Calculated properties

wurtzite ZnO alloyed with Mg at 4.17% of the cation sites, σ = 0, Zn46Mg2O48 SQS (one configuration), homogeneous P reversal, wurtzite → h-BN-like → inverted wurtzite / DFT (r2SCAN) (remark: not checked against measurements) / activation barrier for ferroelectric switching: 111.1 meV per formula unit / reaction energy of polarization switching, E_final − E_initial, without dopant rearrangement: 0.0 meV per formula unit
La4C2Br5 (Immm), r2SCAN-relaxed structure, a < b < c / r2SCAN+SOC + Boltzmann transport with a constant mean free path (remark: not checked against measurements; without dispersion, so weakly bound layers or chains may lie too far apart) / three-axis-averaged transverse orbital Δρ/ρ(0) at Bℓ = 100 T nm (ℓ the mean free path): 0.86 % / three-axis-averaged transverse orbital Δρ/ρ(0) at Bℓ = 1000 T nm (ℓ the mean free path): 51 % / longitudinal orbital magnetoresistance Δρ/ρ at Bℓ = 100 T nm, averaged over three axes: 0.42 % / longitudinal orbital magnetoresistance Δρ/ρ at Bℓ = 1000 T nm, averaged over three axes: 9.5 %